Simulation summary

r2SCAN+SOC + Boltzmann transport with a constant mean free path gives Pb [Fm-3m] (relaxed using the r2SCAN functional) (remark: the same calculation in r2SCAN missed its lab check; the mean Hall coefficient's sign depends on the scattering that is assumed) an ordinary R_H (295 K, B → 0) of -0.399 ×10⁻¹⁰ m³/C.
PBEsol + Boltzmann transport with a constant relaxation time gives Y3Pd4 [R-3] (r2SCAN structure) (remark: the same calculation in r2SCAN missed its lab check on Hall coefficients for a constant mean free path; the mean Hall coefficient's sign depends on the scattering that is assumed) a 295 K ordinary Hall coeff. (low field, B along a, − for electrons, + for holes) of -1.71 ×10⁻¹⁰ m³/C, a weak-field ordinary Hall constant at 295 K for a c-axis field (positive if hole-like) of 1.07 ×10⁻¹⁰ m³/C and a directionally averaged low-field Hall coefficient R_0 at T = 295 K of -0.785 ×10⁻¹⁰ m³/C.
LAK + Boltzmann transport with a constant relaxation time predicts that Al2CoY [Cmcm] (structure optimized with r2SCAN, axes chosen so that b > c > a) (remark: the same calculation in r2SCAN missed its lab check on Hall coefficients for a constant mean free path) has a 295 K ordinary Hall coeff. (low field, B along a, − for electrons, + for holes) of -1.33 ×10⁻¹⁰ m³/C, a weak-field ordinary Hall coefficient at 295 K with the magnetic field along the b axis of 2.68 ×10⁻¹⁰ m³/C, a weak-field ordinary Hall constant at 295 K for a c-axis field (positive if hole-like) of -1.47 ×10⁻¹⁰ m³/C and a directionally averaged low-field Hall coefficient R_0 at T = 295 K of -0.039 ×10⁻¹⁰ m³/C.
LAK + Boltzmann transport with a constant relaxation time gives In2Rh3S2 shandite (relaxed using the r2SCAN functional) (remark: the same calculation in r2SCAN missed its lab check on Hall coefficients for a constant mean free path) a 295 K ordinary Hall coeff. (low field, B along a, − for electrons, + for holes) of 6.59 ×10⁻¹⁰ m³/C, a weak-field ordinary Hall constant at 295 K for a c-axis field (positive if hole-like) of 8.87 ×10⁻¹⁰ m³/C and a directionally averaged low-field Hall coefficient R_0 at T = 295 K of 7.35 ×10⁻¹⁰ m³/C.
RPBE + Boltzmann transport with electron-phonon scattering predicts that NbRh3 [Pm-3m] (remark: the same calculation in r2SCAN missed its lab check on Hall coefficients for a constant mean free path) has an ordinary R_H (295 K, B → 0) of 3.75 ×10⁻¹⁰ m³/C and a Hall mobility limited by electron-phonon scattering at T = 295 K of 39 cm2/V·s.
r2SCAN+SOC + Boltzmann transport with a constant relaxation time gives CuPZr4 [P4/mcc] (relaxed using the r2SCAN functional) (remark: the same calculation in r2SCAN missed its lab check on Hall coefficients for a constant mean free path) a 295 K ordinary Hall coeff. (low field, B along a, − for electrons, + for holes) of 0.218 ×10⁻¹⁰ m³/C, a weak-field ordinary Hall constant at 295 K for a c-axis field (positive if hole-like) of 1.31 ×10⁻¹⁰ m³/C and a directionally averaged low-field Hall coefficient R_0 at T = 295 K of 0.582 ×10⁻¹⁰ m³/C.
LAK + Boltzmann transport with a constant relaxation time gives CuZr2 [I4/mmm] (relaxed using the r2SCAN functional) (remark: the same calculation in r2SCAN missed its lab check on Hall coefficients for a constant mean free path; the lattice has imaginary phonons at 295 K in one or more functionals; the mean Hall coefficient's sign depends on the scattering that is assumed) a 295 K ordinary Hall coeff. (low field, B along a, − for electrons, + for holes) of 1.94 ×10⁻¹⁰ m³/C, a weak-field ordinary Hall constant at 295 K for a c-axis field (positive if hole-like) of -0.947 ×10⁻¹⁰ m³/C and a directionally averaged low-field Hall coefficient R_0 at T = 295 K of 0.979 ×10⁻¹⁰ m³/C.
r2SCAN+SOC + Boltzmann transport with a constant mean free path predicts that BCoW [Pnma] (r2SCAN-relaxed structure, b < a < c) (remark: the same calculation in r2SCAN missed its lab check) has a 295 K ordinary Hall coeff. (low field, B along a, − for electrons, + for holes) of 1.53 ×10⁻¹⁰ m³/C, a weak-field ordinary Hall coefficient at 295 K with the magnetic field along the b axis of 9.06 ×10⁻¹⁰ m³/C, a weak-field ordinary Hall constant at 295 K for a c-axis field (positive if hole-like) of -8.32 ×10⁻¹⁰ m³/C and a directionally averaged low-field Hall coefficient R_0 at T = 295 K of 0.760 ×10⁻¹⁰ m³/C.
r2SCAN+SOC + Boltzmann transport with a constant relaxation time gives BaIr2P2 [I4/mmm] (r2SCAN structure) (remark: the same calculation in r2SCAN missed its lab check on Hall coefficients for a constant mean free path; a component's sign depends on the scattering that is assumed) a 295 K ordinary Hall coeff. (low field, B along a, − for electrons, + for holes) of 0.330 ×10⁻¹⁰ m³/C, a weak-field ordinary Hall constant at 295 K for a c-axis field (positive if hole-like) of -1.25 ×10⁻¹⁰ m³/C and a directionally averaged low-field Hall coefficient R_0 at T = 295 K of -0.197 ×10⁻¹⁰ m³/C.
PBEsol + Boltzmann transport with a constant mean free path predicts that Pt3Y5 [P63/mcm] (relaxed using the r2SCAN functional) (remark: the same calculation in r2SCAN missed its lab check; the mean Hall coefficient's sign depends on the scattering that is assumed; so anisotropic that a polycrystal's value can lie far from the mean) has a 295 K ordinary Hall coeff. (low field, B along a, − for electrons, + for holes) of 0.314 ×10⁻¹⁰ m³/C, a weak-field ordinary Hall constant at 295 K for a c-axis field (positive if hole-like) of -1.57 ×10⁻¹⁰ m³/C and a directionally averaged low-field Hall coefficient R_0 at T = 295 K of -0.313 ×10⁻¹⁰ m³/C.
r2SCAN + Boltzmann transport with electron-phonon scattering gives Mg [I4/mmm] (remark: this method missed its lab check on Hall coefficients for a constant mean free path; in the main functional it relaxed into a higher symmetry; the lattice has imaginary phonons at 295 K in one or more functionals) a 295 K ordinary Hall coeff. (low field, B along a, − for electrons, + for holes) of -0.587 ×10⁻¹⁰ m³/C, a weak-field ordinary Hall constant at 295 K for a c-axis field (positive if hole-like) of -0.588 ×10⁻¹⁰ m³/C, a directionally averaged low-field Hall coefficient R_0 at T = 295 K of -0.588 ×10⁻¹⁰ m³/C and a phonon-limited μ_H at 295 K (from directional averages) of 18 cm2/V·s.
LAK + Boltzmann transport with a constant relaxation time gives Heusler LuPd2In [Fm-3m] (r2SCAN structure) (remark: the same calculation in r2SCAN missed its lab check on Hall coefficients for a constant mean free path; the mean Hall coefficient's sign depends on the scattering that is assumed) an ordinary R_H (295 K, B → 0) of 0.053 ×10⁻¹⁰ m³/C.